Computed values

An O atom (neighbours Ga at 1.90 Å (which has 4 O), Ga at 1.95 Å (4 O), Zn at 2.09 Å (4 O), In at 2.31 Å (4 O); 2.86 Å from the defect) at an O vacancy (charge +2; the missing O was bonded to 1 In and 2 Ga; nearest metals In at 2.1 Å, Ga at 2.6 Å, Ga at 2.6 Å, In at 3.3 Å and Zn at 3.4 Å) in low-density amorphous structure of InGaZnO$_4$ at 5.53 grams per cubic centimetre was studied in LAK with a full core hole on r2SCAN geometries (remark: such values missed their lab check; a learned potential made the glass), where its shift of the onset of the O K-edge absorption (relative to the same atom without the defect) equals -0.19 eV and its shift of the centroid of the O K-edge absorption (relative to the same atom without the defect) equals 0.08 eV.
Within r2SCAN with half a core hole, an O atom (neighbours Ga at 1.94 Å (which has 3 O), Zn at 2.01 Å (4 O), Ga at 2.03 Å (4 O), Ga at 2.05 Å (5 O); 2.3 Å from the defect) at an O vacancy (charge 0; the missing O was bonded to 3 Ga; nearest metals Ga at 1.5 Å, Ga at 1.6 Å, Ga at 2.1 Å, Ga at 3.6 Å and Ga at 3.7 Å) in gallium zinc oxide (amorphous, 5 Ga per 1 Zn) (convolved with a 1 eV broadening function, energies calibrated on the observed peak of ZnO) (remark: not checked against measurements; a learned potential made the glass) is found to have a peak cross-section of the O K-edge absorption (1st of 4 peaks) of 1.36 Mb, a peak cross-section of the O K-edge absorption (2nd of 4 peaks) of 0.91 Mb, a peak cross-section of the O K-edge absorption (3rd of 4 peaks) of 0.76 Mb and a peak cross-section of the O K-edge absorption (4th of 4 peaks) of 0.83 Mb.
The $\mathrm{Ga_{Si}}$-$\mathrm{Mn_{i}}$ associate in elemental silicon (charge +1, spin 5/2, about C3v symmetry, nucleus: Si with 4 Si at 2.34 to 2.36 Å, 4.86 Å from the atom with the most spin, mean of 3 alike) was studied in DD-PBE0 on HSE06 geometries, where its net spin on the atom (in its Voronoi cell) equals 0.029 electrons.
Within HSE06 on r2SCAN geometries, an additional ruthenium atom in the amorphous GeO$_2$ matrix (charge state q = -1, electron chemical potential at midgap, average over the cells' most stable sites) (remark: not checked against measurements; a learned potential made the glass) is found to have a solution energy (against a free Ru atom) of -1.42 eV.